Calculated properties

* Ti<sub>2</sub>Nb<sub>3</sub>N<sub>5</sub> (I4/mmm, #139), (110) surface, 4.3 Å slab: HSEsol theoretical band gap 0.00 eV
* Ga<sub>3</sub>As<sub>2</sub>Sb (P31m, #157): HISS theoretical band gap 0.74 eV
* PdZn5 (Amm2): TASK theoretical band gap 0.00 eV
* HgZnS2, (100) film, about 10 Å thick (on the ordered crystal's own axes), with Se for the outermost S: HSE06 hybrid DFT theoretical band gap 2.24 eV
* Ni2ZrGe2 (P4/nmm), (100) surface, 5.7 Å film: r2SCAN+rVV10 theoretical band gap 0.00 eV
* TaMoS<sub>4</sub> (Pmma, #51): HISS+SOC theoretical band gap 0.00 eV
* Pd<sub>2</sub>S<sub>3</sub> (Pmmn, #59), freestanding sheet, layer count 2: HSE06+D3 theoretical band gap 1.32 eV
* Ca<sub>5</sub>Mg<sub>4</sub>Y (P4/mmm, #123), (110) surface, 10.9 Å slab: HSEsol theoretical band gap 0.00 eV
* cotunnite-type MnF<sub>2</sub> (Pnma, #62): HSE06 hybrid DFT (remark: not the ground state) theoretical band gap 4.54 eV; vs experiment: MnF2 (phase not stated): band gap = 9.9 eV (polymorph uncertain)
* Sb6S4Te5 (C2/m), sheet, 1 layer: HSE06+D3 theoretical band gap 1.05 eV
* Zr2TaNbNi4Ge8 (I4mm): HISS theoretical band gap 0.00 eV
* CoAuSn4 (P4/mmm): HSE06 hybrid DFT theoretical band gap 0.00 eV
* KBr<sub>3</sub> (P-1, #2), (010) surface, 12.3 Å slab: HSE12 theoretical band gap 2.02 eV
* HfTiSiGeO<sub>8</sub> (Imm2, #44): HSE06 hybrid DFT theoretical band gap 3.50 eV
* LaYAgZn (P4mm), (110) surface, 7.7 Å film: HSE06 hybrid DFT theoretical band gap 0.00 eV
* Y<sub>2</sub>Ni<sub>2</sub>Si (C2/m, #12): PBEsol+DMFT theoretical band gap 0.00 eV